Q: What does r²SCAN give for Cu3TaTeSe2S [Cm]?
A: The r2SCAN-calculated ε_inf is 7.31.